{"compound": "trigonal Au3 I1 N1 Rb1", "space_group": "P3m1", "method": "PBE", "remark": "doubtful: it relaxed to a cell whose proportions differ from the given one's by over 8%", "volume [Å³ per atom]": 32.1}